Simulation summary

Q: What does TPSS give for rhombohedral ordered Ga₀.₂₅Al₀.₇₅P₀.₂₅As₀.₇₅ [R3m]?
A: The theoretical bandgap is 1.48 eV.

Q: What does vdW-DF3-opt2 give for HfCu3S4 [I-42m]?
A: The theoretical bandgap is 0.00 eV.